ωB97M-V//ωB97X-D3(BJ) gives the process InH(OH)2(g) + e⁻ → In(OH)2(g) + H⁺(g) + 2e⁻ (remark: not checked against measurements) a 0 K thermochemical limit for the reaction of 16.38 eV.